Computed values

## IrSb$_2$O$_5$ (C2/c)
r2SCAN+rVV10 results
mass density: 8.82 g cm⁻³
formation energy ΔE$_{cp}$ relative to the most competing phases: 154 meV per atom
energy of cohesion: 4.64 eV atom⁻¹
total density of states (TDOS) at E$_F$: 0.12 per eV per atom

## Cu$_3$VS$_3$ (C2/m)
r2SCAN+rVV10 results
calculated electronic band gap: 0.00 eV

## Ni9N (P4/mmm)
r²SCAN results
remark: the magnetic order is undecided
net spin moment: 0.54 μB per atom

## Bi$_2$MnSnS$_6$ (Pc)
r2SCAN+rVV10 results
highest magnetic moment on any atom: 4.21 μB
magnetisation μ$_{0M}$: 0.00 T
ferromagnetic stabilization energy relative to the lowest competing magnetic order: -33 meV per magnetic atom

## Ga$_2$HfTaN$_5$ (Pca2$_1$)
r²SCAN results
V/N: 12.1 Å^3/atom

## CoPdBe (I4mm)
r²SCAN results
highest magnetic moment on any atom: 1.72 μB
magnetisation μ$_{0M}$: 0.58 T
unsigned degree of spin polarisation at E$_F$: 13 %
ferromagnetic stabilization energy relative to the lowest competing magnetic order: 50 meV per magnetic atom

## Ni$_7$O$_8$ (Fm$\bar{3}$m)
r2SCAN+U results
formation enthalpy: -1.17 eV atom⁻¹

## CsRb5Te3 (P3m1)
HSEsol results
V/N: 51.3 Å^3/atom